DFT results

crystal, space group, case, functional, spin density integrated over the atom's Voronoi cell [electrons]
diamond cubic Si, Fd-3m, "hydrogen-platinum pair (H_i–Pt_Si), charge 0, spin 1/2, about Cs symmetry, nucleus: Pt with 1 H at 1.62 Å and 4 Si at 2.37 to 2.38 Å, part of the defect and with the most spin", PBEsol on HSE06 geometries, 0.162